First-principles data

Task: estimate the HSE06 result for the (001) face of orthorhombic PbTe2 (Pnnm) (thickness t = 7.1 Å) (remark: doubtful: it includes the strain energy of another functional's geometry).
Answer: surface energy 0.27 J/m2

Q: What does MS-B86bl give for the (11-20) face of rhombohedral Bi2Sb2Te3 (R-3m) (thickness t = 8.7 Å) (remark: doubtful: it includes the strain energy of another functional's geometry)?
A: The surface energy is 0.30 J/m2.

Task: estimate the PET-OMat-S (machine-learned potential) result for the (10-10) face of hexagonal Sn2Al3ZnCa3 (P-62m) (thickness t = 6.3 Å).
Answer: surface energy 0.73 J/m2

Task: estimate the r²SCAN result for the (100) face of tetragonal PtZnCaGe2 (I-4m2) (thickness t = 4.2 Å).
Answer: surface energy 0.87 J/m2

Task: estimate the r²SCAN result for the (10-10) face of trigonal Sn2InPd2Au (P-3m1) (thickness t = 4.0 Å).
Answer: surface energy 0.61 J/m2

Task: estimate the SOGGA result for the (0001) face of rhombohedral Mo2V3Nb2 (R-3m) (thickness t = 6.2 Å) (remark: doubtful: it includes the strain energy of another functional's geometry).
Answer: surface energy 3.36 J/m2

Q: What does PBEsol give for the (100) face of tetragonal NbScSi (P4/nmm) (thickness t = 3.8 Å)?
A: The surface energy is 2.00 J/m2.

Task: estimate the LDA result for the (100) face of tetragonal GaIn2PSb2 (I-4m2) (thickness t = 8.7 Å) (remark: doubtful: it includes the strain energy of another functional's geometry).
Answer: surface energy 0.61 J/m2

Task: estimate the SevenNet-0 (machine-learned potential) result for the (11-20) face of rhombohedral PdPtSi4 (R-3m) (thickness t = 8.2 Å).
Answer: surface energy 0.57 J/m2

Q: What does PBEsol give for the (110) face of cubic ZnIr2Hf (Fm-3m) (thickness t = 11.0 Å)?
A: The surface energy is 2.32 J/m2.

Task: estimate the r2SCAN+rVV10 result for the (11-20) face of trigonal AlCaSiH (P3m1) (thickness t = 10.3 Å).
Answer: surface energy 1.15 J/m2

Task: estimate the PET-OMat-S (machine-learned potential) result for the (110) surface of MoNiAu2 (P4mm) (3.9 Å film).
Answer: surface energy 1.45 J/m2

Task: estimate the r²SCAN result for the (11-20) face of rhombohedral RbBrF6 (R-3m) (thickness t = 7.8 Å).
Answer: surface energy 0.09 J/m2

Task: estimate the r²SCAN result for the (11-20) face of rhombohedral AlSr (R-3m) (thickness t = 4.5 Å).
Answer: surface energy 0.69 J/m2

Q: What does HSE06 give for the (10-11) face of rhombohedral Sn4AgCo2 (R-3m) (thickness t = 10.7 Å) (remark: doubtful: it includes the strain energy of another functional's geometry)?
A: The surface energy is 1.01 J/m2.

Q: What does PBEsol+D3(BJ)-ATM give for the (0001) surface of Cu3Si (P63/mmc) (8.1 Å film)?
A: The surface energy is 1.98 J/m2.

Task: estimate the AM05 result for the (110) face of tetragonal Al2AuSc3 (P4/mmm) (thickness t = 7.2 Å) (remark: doubtful: it includes the strain energy of another functional's geometry).
Answer: surface energy 1.50 J/m2

Q: What does HSE06 give for the (100) face of tetragonal Co4ScSb2 (P42/mnm) (thickness t = 3.6 Å) (remark: doubtful: it includes the strain energy of another functional's geometry)?
A: The surface energy is 0.98 J/m2.

Task: estimate the PET-OMat-S (machine-learned potential) result for the (101) face of tetragonal Ru3MnV2 (P4/mmm) (thickness t = 5.7 Å) (remark: not the ground state).
Answer: surface energy 2.58 J/m2

Task: estimate the sX-LDA result for the (11-20) face of hexagonal PbSe (P63/mmc) (thickness t = 4.2 Å) (remark: doubtful: it includes the strain energy of another functional's geometry).
Answer: surface energy 0.32 J/m2

Task: estimate the PBEsol result for the (10-10) face of trigonal Zn2Au2LaMg (P-3m1) (thickness t = 11.6 Å).
Answer: surface energy 1.31 J/m2

Task: estimate the r2SCAN+SOC result for the (100) face of tetragonal Au2Sr4N (I4/mmm) (thickness t = 7.6 Å) (remark: doubtful: it includes the strain energy of another functional's geometry).
Answer: surface energy 0.52 J/m2

Task: estimate the HSE06 result for the (10-10) face of trigonal Zn2Ni3Hf (P-3m1) (thickness t = 3.6 Å) (remark: doubtful: it includes the strain energy of another functional's geometry).
Answer: surface energy 1.77 J/m2

Q: What does PBEsol+D3(BJ) give for the (110) surface of CdGeN2 (I-42d) (8.6 Å film) (remark: doubtful: it includes the strain energy of another functional's geometry)?
A: The surface energy is 2.00 J/m2.

Q: What does vdW-DF2 give for the (101) surface of La2Y4Sn3O2 (I4/mmm) (13.7 Å film) (remark: doubtful: it includes the strain energy of another functional's geometry)?
A: The surface energy is 0.91 J/m2.

Q: What does PBEsol give for the (101) face of tetragonal RuCeSiH (P4/nmm) (thickness t = 10.7 Å)?
A: The surface energy is 1.98 J/m2.

Q: What does PBEsol give for the (0001) face of rhombohedral Bi2S3 (R-3c) (thickness t = 6.2 Å)?
A: The surface energy is 0.38 J/m2.

Task: estimate the HISS result for the (10-10) face of hexagonal IrRu3 (P63/mmc) (thickness t = 9.3 Å) (remark: doubtful: it includes the strain energy of another functional's geometry).
Answer: surface energy 3.48 J/m2

Q: What does MACE-MPA-0 (machine-learned potential) give for the (110) surface of WCr4 (I4/m) (4.6 Å film)?
A: The surface energy is 3.23 J/m2.

Task: estimate the r2SCAN+SOC result for the (11-20) face of hexagonal Hf4GePN2 (P-6m2) (thickness t = 4.9 Å) (remark: doubtful: it includes the strain energy of another functional's geometry).
Answer: surface energy 1.82 J/m2

Task: estimate the PBEsol result for the (100) face of tetragonal NiHf2Si2 (P4/mbm) (thickness t = 12.3 Å).
Answer: surface energy 2.31 J/m2

Q: What does PBEsol give for the (110) surface of PdAuIn2 (P4/mmm) (7.0 Å film)?
A: The surface energy is 0.70 J/m2.